Calculated properties

PBEsol gives AgMgSc₂ in Fm-3m an energy of formation of -0.13 eV/atom.

SCAN predicts that ordered LaTa₀.₅Nb₁.₅Ir₂ in C222 (remark: doubtful: it includes the strain energy of another functional's geometry) has an energy of formation of -0.75 eV/atom.

LDA+SOC predicts that FrAsN2 in Fd-3m has an energy of formation of 0.10 eV/atom.

LDA predicts that ordered MgSe₀.₂₅Te₀.₇₅ in R3m (remark: doubtful: it includes the strain energy of another functional's geometry) has an energy of formation of -0.92 eV/atom.